Calculated properties

With DFT (PBE), we obtain for Zr3MoC4 (space group C2/m) an electronic DOS in a window of about ±0.2 eV centered on the Fermi energy of 0.352 states/eV per atom. With DFT (PBEsol), we obtain for Co3NiCu (space group R3m) ([0001] axis strained uniaxially by -0.8%) an electronic DOS in a window of about ±0.2 eV centered on the Fermi energy of 0.901 states/eV per atom, a spin polarization around the Fermi energy of -65.43 %, a highest spin magnetic moment among all atomic sites of 1.701 Bohr magnetons and an energy relative to the unstrained structure of 1.006 meV/atom.